DFT results

1. 4H-SiC (P63mc), Ge on Si's site next to Ti on Si's site, 4H polytype, charge 0, on the Si site with 4 C at 1.89 to 1.90 Å and the Si site with 4 C at 1.88 to 1.89 Å, atom: C with 2 Si at 1.86 Å, 1 Ge at 1.95 Å and 1 Ti at 2.01 Å, 2.0 Å from the defect: DFT (r2SCAN) Bader charge of C (ground state) -2.23 e, change in the Bader charge of C (from the perfect crystal) 0.54 e
2. insertion MoCl₅(g) + SiHCl(g) → Mo(SiHCl₂)Cl₄(g): PBE0-D3(BJ)//ωB97X-D3(BJ) (remark: the same calculation in ωB97M-V missed its lab check on transition metals' reaction enthalpies; an atom bridges the metal and another atom in the product) reaction enthalpy at 298 K -262.1 kJ/mol
3. CH₃* on tetragonal MoSi₂(110) (Mo/Si termination): RPBE//rev-vdW-DF2 (remark: the same calculation in rev-vdW-DF2 missed its lab check on binding energies) harmonic free energy of adsorption at 10 Pa (200 °C) -0.21 eV, harmonic free energy of adsorption at 10 Pa (300 °C) 0.04 eV, harmonic free energy of adsorption at 10 Pa (400 °C) 0.29 eV
4. diamond-cubic Ge, P on a lattice site, in the q = +1 charge state: PBEsol (partly with r2SCAN force constants) + T-matrix (remark: not checked against measurements; the host's gap nearly or wholly closes in this functional) lowest resonant phonon-scattering frequency (sharp or broad, from the scattering phase shifts) 3.3 THz
5. monoclinic ZrO2 (P21/c), Nb on Zr's site next to Sc on Zr's site, charge +1, spin 1/2, about C1 symmetry, nucleus: Sc with 7 O at 2.12 to 2.31 Å, part of the defect, 2.2 Å from the atom with the most spin: hybrid DFT (HSE06) (remark: transition-metal guests' couplings missed their lab check; a lower, rearranged state exists) isotropic ⁴⁵Sc hyperfine coupling a -12.2 MHz, axial ⁴⁵Sc hyperfine coupling b (A∥ = a + 2b) 0.60 MHz
6. H-terminated Si(111) (one H per surface Si atom), band of the antisymmetric Hf-N stretch of N bonded to two C and Hf (mixed with the rock of CH3 bonded to C; one mode per cell) at the reacting site after the step Si-H* + Hf(NEtMe)4 → Si-Hf(NEtMe)3* + HNEtMe, computational cell 1.2 nm² in area: DFT (PBEsol) (remark: the product may have lower forms) harmonic wavenumber 569 cm-1
7. amorphous In-Zn oxide (In:Zn = 5:1), O atom (bonded to 3 In and 1 Zn; 3.39 Å from the defect) at an O vacancy (charge +2; the missing O was bonded to 3 In; nearest metals In at 2.5 Å, In at 2.6 Å, In at 2.6 Å, In at 3.4 Å and In at 3.4 Å): DFT (r2SCAN) (remark: such values missed their lab check; a learned potential made the glass) quadrupole coupling C_Q of ¹⁷O 2.53 MHz, field-gradient asymmetry η 0.50
8. monoclinic ordered In₀.₁₂₅Al₀.₈₇₅N (Cm, monoclinic), P incorporated on the Al sublattice, ordered compound, not a random alloy, Wyckoff site 2a, 4 × N at d_avg = 1.91 Å: hybrid DFT (HSE06) (remark: a charge may not be stable) lowest stable charge -2 e
9. the gas-phase protolysis ScBr3 + CH3C(O)OH → Sc(CH3C(O)O)Br2 + HBr: transition-state theory with Eckart tunneling on PW6B95-D3(BJ)//ωB97X-D3(BJ) (remark: the same calculation in ωB97M-V missed its lab check on rates; in ωB97M-V at 300 °C it's limited by collisions, so only an upper bound; overstated, as the saddle lies below the reactants) log10 of the rate constant in cm³ molecule⁻¹ s⁻¹ (100 °C, high-pressure limit) -9.5, log10 of the rate constant in cm³ molecule⁻¹ s⁻¹ (200 °C, high-pressure limit) -9.5, log10 of the rate constant in cm³ molecule⁻¹ s⁻¹ (300 °C, high-pressure limit) -9.5, log10 of the rate constant in cm³ molecule⁻¹ s⁻¹ (400 °C, high-pressure limit) -9.7
10. the aqueous cleavage of the Si-O bond of Si(OH)3-OAl(OH)3⁻ (a cluster model of a silicate of Al) by F⁻, 3 further explicit waters, etchant at 1 mol/L, associative path: ωB97M-V/C-PCM//B3LYP-D4 (remark: this method missed its lab check; the change with temperature is unreliable; continuum solvation is poor at so high a charge; the metal has fewer neighbors than in many solids, so may react far more easily than its film; the metal may hold too few waters; forms with a further bridge, which can be much lower, were left out) log10 of the Eyring rate per bond in s⁻¹ (80 °C, 1 mol/L of etchant) -2.4
11. gaseous VCl3(NEt2)⁻, triplet, anion of: trichloro(diethylamido)vanadium: B2GP-PLYP-D3(BJ)//ωB97X-D3(BJ) (remark: the singlet is spin-contaminated, so the true gap is probably about twice this) electronic energy of the singlet relative to the triplet 0.57 eV
12. HN(CH₃)₂(ads) on Ni₂Al₃(101̄1) with Al termination: RPBE//rev-vdW-DF2 (remark: the same calculation in rev-vdW-DF2 missed its lab check on binding energies) harmonic free energy of adsorption at 10 Pa (200 °C) 0.63 eV, harmonic free energy of adsorption at 10 Pa (300 °C) 0.88 eV, harmonic free energy of adsorption at 10 Pa (400 °C) 1.14 eV